Task: estimate the DFT (LDA) result for phosphorus replacing selenium (3-fold site) in rhombohedral Sc₂Se₂Te (R3m) (under -1% of biaxial strain in the (0001) plane, 25% P).
Answer: computed gap between filled and empty levels 0.000 eV

Task: estimate the DFT-PBE result for a neutral silicon vacancy (next to 3 Ge and 1 Si) in rhombohedral GeSi₃ (R3̄m) (32-atom cell).
Answer: computed gap between filled and empty levels 0.000 eV